First-principles data

CsKClI (R3m) by WC => CBM effective mass 0.39 m0
AlTlS₂ (P6₃/mmc) by DFT (r2SCAN) => volume 21 Å^3/atom
AuO₂ (Fd3̄m) by DFT (PBE) (remark: doubtful) => average nearest-neighbor distance 2.141 Å, a 9.365 Å, average nearest-neighbor distance at the 6-coordinate Au site 2.141 Å
Cd2InO (Cmcm) by DFT (PBE) => crystal density 7.376 g/cm³, average nearest-neighbor distance 2.579 Å, a 3.463 Å, unit-cell parameter b 19.60 Å, c 4.718 Å, average nearest-neighbor distance at the 6-coordinate O site 2.419 Å
SnSi₉ (I4̄m2), under uniaxial strain of -1% in the [001] direction by GFN1-xTB (tight binding) => volume 23 Å^3/atom
NbSSe, sheet, isotropic in-plane strain of +3% by AM05 => calculated energy gap 0.0 eV
PdNi3Ge2Si2 (Pm), +0.75% biaxial strain in the (010) plane by DFT (PBE) => D(E) averaged from about 0.2 eV below to about 0.2 eV above E_F 0.309 states/eV per atom, strain energy 0.793 meV atom⁻¹, mean in-plane stress (negative in compression) 0.859 GPa
YP (Fm-3m) by DFT (r2SCAN) => D(E) averaged from about 0.2 eV below to about 0.2 eV above E_F 0.074 states/eV per atom, G_H 64.51 GPa, Hill-averaged Young's modulus 156.3 GPa, elastic constant C11 207.9 GPa, elastic constant C12 31.34 GPa, elastic constant C44 52.18 GPa
Ni₃Sn₂Bi₂ (Cm) by DFT (PBE) => a 12.69 Å, unit-cell parameter b 4.144 Å, c 5.469 Å, crystal density 9.889 g/cm³, average nearest-neighbor distance 2.646 Å, ∠(a, c) of the conventional cell 103.9 °
AgBiNb₄O₁₂ (P1̄) by SevenNet-0 (machine-learned potential) => wavenumber of the lowest-lying optical phonon at the Brillouin zone centre (negative if imaginary) 49.75 cm⁻¹
ZrTiGe₂ (Pmma), (001) biaxial strain, ε = -2% by SCAN => D(E) averaged from about 0.4 eV below to about 0.4 eV above E_F 0.421 states/eV per atom
full-Heusler Co₂MnGa, under uniaxial strain of +4.5% in the [110] direction by DFT (PBEsol) => crystal density 8.825 g/cm³, average nearest-neighbor distance 2.425 Å, minimum distance from Co to its nearest neighbors 2.424 Å, maximum distance from Co to its first-shell neighbors 2.492 Å, average transverse strain -1.131 %
TiNb₂TaO₈ (Pm) by SevenNet-l3i5 (machine-learned potential) => wavenumber of the lowest-lying optical phonon at the Brillouin zone centre (negative if imaginary) 72.67 cm⁻¹
Sn₂GeSiO₈ (I4̄) by rigid-ion Morse (force field) => volume 10 Å^3/atom
NiHgAl₄ (R3̄m), (0001) biaxial strain, ε = -1% by MACE-MPA-0 (machine-learned potential) => volume 18 Å^3/atom
FeCl₂ (C2/m) by rev-vdW-DF2 (remark: not the ground state) => a 6.217 Å, unit-cell parameter b 3.446 Å, c 6.142 Å, crystal density 3.398 g/cm³, average nearest-neighbor distance 2.450 Å, ∠(a, c) of the conventional cell 109.8 ° [experimental value: FeCl2 (hexagonal, R-3m): density = 3.16 g/cm³ (298 K)]